derived from r²SCAN and from the RPA on formation and cohesion (on r²SCAN's orbitals) predicts that Mg2Ni6B in No. 225 has a −ΔHf per unit volume (RPA) of 3.31 kJ/cm³.

derived from r²SCAN and from the RPA on formation and cohesion (on r²SCAN's orbitals) gives Pd6Zn2B in Fm-3m a −ΔHf per unit volume (RPA) of 5.06 kJ/cm³.

derived from r²SCAN and from the RPA on formation and cohesion (on r²SCAN's orbitals) predicts that Ni3Sn-type Ti3In has a −ΔHf per unit volume (RPA) of 1.54 kJ/cm³.

derived from r²SCAN and from the RPA on formation and cohesion (on r²SCAN's orbitals) predicts that BaMg2S3 in No. 71 has a −ΔHf per unit volume (RPA) of 13.54 kJ/cm³.